DFT results

In2Ga2Te3S [R3m] / PBE+D3(BJ) / bulk modulus: 27 GPa
Co2Cu3 [Immm] / MACE-MPA-0 (machine-learned potential) / bulk modulus: 146 GPa
MgSiO3 [R32] / DFT (PBE) / bulk modulus: 203 GPa; vs experimental value: MgSiO3 (perovskite, Pnma): bulk modulus = 247 GPa (single crystal, K' assumed 4, DAC single-crystal XRD)
In3SbBi2 [P3m1] / SevenNet-l3i5 (machine-learned potential) / bulk modulus: 41 GPa
CdHfCl6 [R3] / PBE+D3(BJ) / bulk modulus: 13 GPa
Ir3TeSe5 [Cm] / PET-MAD-S 1.6 (machine-learned potential) / bulk modulus: 92 GPa
AlIn2GaP4 [Pm] / r2SCAN meta-GGA / bulk modulus: 78 GPa
MnZnSe2 [P-3m1] / MACE-MPA-0 (machine-learned potential) / bulk modulus: 66 GPa; vs experimental value: Zn0.5Mn0.5Se (alloy): bulk modulus = 55 GPa (ultrasonic)